Within PET-OMat-S (machine-learned potential), a neutral interstitial N atom (N_i) in tetragonal Ca2Ge3Pd4Sc (space group P-4m2, tetragonal) (30-atom host supercell, chemical potentials taken from the elemental phases) is found to have a defect formation energy of -0.04 eV.

Within HSE06, tetragonal AsCaPPd2 (100) (space group I4mm, tetragonal) (8.4 Å thick) is found to have a calculated band gap of 0.00 eV.